Simulation summary

CoZrScGe₂ (space group C2/m), point defect Zrᵢ[0], 30-atom supercell | r2SCAN | density of states N(E) averaged over approximately EF ± 0.4 eV: 0.529 states/eV per atom
Ga₅In₂Sb₇ (space group P1), point defect Te_Sb (site 5 of 7), 1 out of 14 | HSE06 | calculated largest energy gap near the Fermi level: 0.334 eV | calculated gap between the highest occupied and lowest unoccupied levels: 0.000 eV
NbYN₂O (010) (space group Pmc2₁), 6.2 Å thick film | r2SCAN+D3(BJ) | electron affinity: 3.73 eV
ZnFeTi₄ (110) (space group P4/mmm), 4.2 Å thick film | PBEsol | density of states N(E) averaged over approximately EF ± 0.2 eV: 1.163 states/eV per atom | spin polarization P close to the Fermi level: -0.08 % | maximum site-projected spin moment: 0.557 μB
ordered SrSi₀.₂₅Ge₀.₇₅ (space group Pmm2), point defect Al_Ge (site 1 of 3), 1 out of 12 | r2SCAN | density of states N(E) averaged over approximately EF ± 0.4 eV: 0.313 states/eV per atom
ordered Hg₀.₅Zn₀.₅S₀.₇₅Se₀.₂₅ (010) (space group Cm), 6.0 Å thick film | HSE06 | IP: 6.47 eV
NbTa₂P (010) (space group Cmcm), 9.6 Å thick film | r2SCAN | work function Φ: 4.34 eV
Zn₄Cu₄Ca, (101) film, thickness ≈ 11 Å, indices referred to the ordered cell | HSE06 | calculated Eg: 0.00 eV
PdRh₅ (110) (space group P4/mmm), 3.8 Å thick film | vdW-DF | calculated Eg: 0.00 eV
ordered In₀.₈Ga₀.₂As₀.₂Sb₀.₈ (space group Imm2) | HISS | calculated Eg: 0.42 eV
AlAu₈ (space group I4/mmm) | vdW-DF2 | density of states N(E) averaged over approximately EF ± 0.4 eV: 0.340 states/eV per atom
IrCoF₆ (space group R3̄), point defect Fe_Co, 1 out of 4 | HSE06 (remark: doubtful: it includes the strain energy of another functional's geometry) | energy of substitution: -0.54 eV
RuCu3S4 (space group I-42m), neutral S-on-Ru antisite, 32-atom cell | r2SCAN | mean radial shift ⟨Δr⟩ of the defect's first neighbours (negative if inward): 0.121 Å | maximum change in position of a host atom: 0.252 Å
ordered Hg₀.₂₅Zn₀.₇₅S₀.₇₅Se₀.₂₅ (112̄0) (space group R3m), 7.8 Å thick film | HISS | electron affinity: 3.77 eV
AcLaTl2Te2Se2 (space group P2/m) | HSE06 | Voigt–Reuss–Hill shear modulus: 17.40 GPa | isotropic Young's modulus in the Voigt–Reuss–Hill (VRH) scheme: 43.71 GPa | alloy formation enthalpy from the P2/m parent compounds AcLaTl₂Se₄ and AcLaTl₂Te₄: 28.82 meV atom⁻¹ | ν (Hill average): 0.257 | aggregate compressional wave velocity VP: 2.821 km s⁻¹ | polycrystalline shear wave velocity: 1.615 km s⁻¹
FePtO₂ (112̄0) (space group R3̄m), 5.6 Å thick film | HSE06 | maximum site-projected spin moment: 4.087 μB